Formula  System  Method  q_Bader(Zr) [e]  net Bader charge of all ligands [e]  Δz of the Zr atom (positive outward) [Å]  Shortest zirconium–surface bond length [Å]  Number of unbroken bonds between the Zr atom and the surface
adsorbate-free m-ZrO2(-111)  top Zr atom (originally bonded to 6 O) carrying 1 SCH3 (the surface has 1 H on its O atoms), simulation cell with a 1.33 nm² cross-section parallel to the surface  r2SCAN+rVV10  2.65  -0.59  0.04  2.10  6